First-principles data

| formula | method | remark | energy change on segregation from the lowest-energy site in bulk Al (negative if energetically favourable) [eV] |
|---|---|---|---|
| H diffusion along the Σ11 symmetric tilt grain boundary of fcc Al with boundary plane (113) and tilt axis [1$\bar{1}$0] | r2SCAN | this method missed its lab check | -0.25 |